Calculated properties

[ωB97M-V//r2SCAN+rVV10] a-SiO2 with an OH site density of 4.1 sites/nm², reaction OH* + Si(OH)(OtBu)3 → C12H27O4Si* + H2O (Si(OH)(OtBu)3 = tris(tert-butoxy)(hydroxy)silane), 1.45 nm² surface unit cell (remark: r2SCAN+rVV10 missed its lab check on barriers; one patch of a glass that a learned potential made; the slab has a lower form): activation barrier (from the adsorbed state) = 1.52 eV, transition-state energy (relative to the separated reactants) = -0.04 eV
[r2SCAN+rVV10] clean (110) surface of Mo, reaction W(CO)6 → W(CO)5* + CO* (dissociative adsorption), surface cell area 1.12 nm² (remark: this method missed its lab check on barriers): activation barrier (from the adsorbed state) = 0.07 eV, transition-state energy (relative to the separated reactants) = -5.24 eV, reverse barrier = 0.52 eV
[ωB97M-V//r2SCAN+rVV10] Si0.5Ge0.5(100)-(2×1), with one F on each dimer atom, etch step (*Ge)(*Si)SiF2 + HF(g) → (*Si)SiF3 + *GeH (HF breaking the Si-Ge back bond; once the site has reacted with 1 F2), Si site, starting bond distances to F/F/Si/Ge = 1.59/1.59/2.34/2.38 Å, 1.22 nm² cell (remark: r2SCAN+rVV10 missed its lab check on barriers; one random arrangement of the alloy): activation barrier (from the adsorbed state) = 1.62 eV, transition-state energy (relative to the separated reactants) = 1.12 eV, reverse barrier = 2.21 eV
[HSE06-D3(BJ)//r2SCAN+rVV10] H-terminated Si(001)-(2×1), reaction Ge2H6(g) + H* → GeH3* + GeH4(g) (exchange with a surface group; the molecule's Ge atom gives one of its own H atoms to the leaving group, and takes the surface's) at a surface Si atom, surface cell area 2.36 nm² (remark: not checked against measurements; a lower path may exist): activation barrier (from the adsorbed state) = 1.88 eV, transition-state energy (relative to the separated reactants) = 1.34 eV, reverse barrier (from the adsorbed products) = 1.84 eV, overall barrier (largest rise from any state to a later one, desorption included) = 1.88 eV
[HSE06-D3(BJ)//r2SCAN+rVV10] amorphous Ta2O5 with 4.7 OH per nm², reaction O-H* + Hf(MeCp)2Me2 → O-Hf(MeCp)2Me* + CH4 (Hf(MeCp)2Me2 = dimethylbis(methylcyclopentadienyl)hafnium), 1.27 nm² cell (remark: r2SCAN+rVV10 missed its lab check on barriers; one patch of a glass that a learned potential made; the saddle covers only part of the step; the slab has a lower form): activation barrier (from the adsorbed state) = 0.46 eV, transition-state energy (relative to the separated reactants) = -1.23 eV
[HSE06-D3(BJ)//r2SCAN+rVV10 with a CCSD(T) cluster correction] H/Ge(100)-(2×1) with H-Ge-Ge-H dimers, etch step (*Ge)2(*GeH)GeH + H2O(g) + H2O(g) → (*Ge)2(*GeH)Ge(OH) + H2(g) + H2O(g) (H2O replacing H, with a second H2O as the proton's relay), 1.28 nm² supercell (remark: r2SCAN+rVV10 missed its lab check on barriers): activation barrier (from the adsorbed state) = 2.16 eV, transition-state energy (relative to the separated reactants) = 1.58 eV, reverse barrier (from the adsorbed products) = 2.02 eV, overall barrier (largest rise from any state to a later one, desorption included) = 2.16 eV
[optB88-vdW//r2SCAN+rVV10] bare WC(0001), ending in W, reaction aniline → C6H6N* + H* (by C-H scission), 0.88 nm² surface unit cell (remark: r2SCAN+rVV10 missed its lab check on barriers): activation barrier (from the adsorbed state) = 1.29 eV, transition-state energy (relative to the separated reactants) = -1.63 eV
[ωB97M-V//r2SCAN+rVV10] (0001)-oriented α-Al2O3 with a hydroxylated surface, 15.3 bridge-bonded OH per nm², reaction O-Hf(NEtMe)3* + H2O → O-Hf(NEtMe)2(OH)* + HNEtMe (co-reactant's ligand exchange; following O-H* + Hf(NEtMe)4 → O-Hf(NEtMe)3* + HNEtMe; the grafted Hf is bonded to one O and two OH of the surface), surface cell area 1.37 nm² (remark: r2SCAN+rVV10 missed its lab check on barriers): activation barrier (from the adsorbed state) = 0.99 eV, transition-state energy (relative to the separated reactants) = 0.38 eV, reverse barrier (from the adsorbed products) = 1.66 eV
[r2SCAN+rVV10] β-Si3N4(0001) terminated with 6.0 NH2 and 6.0 NH groups per nm², reaction N-TaCl4* + NH3 → N-TaCl3(NH2)* + HCl (co-reactant's ligand exchange; following N-H* + TaCl5 → N-TaCl4* + HCl; the grafted Ta is bonded to one N of the surface; one surface proton has also moved), surface cell area 1.50 nm² (remark: this method missed its lab check on barriers; the saddle may be that of another motion): activation barrier (from the adsorbed state) = 1.17 eV, transition-state energy (relative to the separated reactants) = 0.25 eV, reverse barrier (from an intermediate) = 0.45 eV
[r2SCAN+rVV10] AlN (10-10) facet with one Al–NH2 bond per top Al and one N–H bond per top N, reaction N-AlMe(OiPr)* + N → N-Al(OiPr)(CH2)* + NH (hydrogen abstraction by a radical; following N-H* + AlMe2(OiPr) → N-AlMe(OiPr)* + CH4; the grafted Al is bonded to one N and one NH2 of the surface), 0.93 nm² surface cell (remark: not checked against measurements): activation barrier (from the adsorbed state) = 0.76 eV, transition-state energy (relative to the separated reactants) = 0.57 eV, reverse barrier (from the adsorbed products) = 0.10 eV, overall barrier (largest rise from any state to a later one, desorption included) = 0.87 eV
[r2SCAN+rVV10] bare tungsten(110), reaction HexSH → C6H13S* + H* (by C-H scission; HexSH = hexanethiol), 1.13 nm² surface unit cell (remark: this method missed its lab check on barriers): activation barrier (from the adsorbed state) = 0.63 eV, transition-state energy (relative to the separated reactants) = -1.72 eV
[optB88-vdW//r2SCAN+rVV10] hydroxylated m-ZrO2(-111) surface (4.5 bridging OH/nm²), reaction Ru(chd)(CO)3 → RuC9H8O3* (in which its C bonds to the surface's O; Ru(chd)(CO)3 = tricarbonyl(1,3-cyclohexadiene)ruthenium), 1.33 nm² surface unit cell (remark: r2SCAN+rVV10 missed its lab check on barriers): activation barrier (from the adsorbed state) = 0.92 eV, transition-state energy (relative to the separated reactants) = 0.02 eV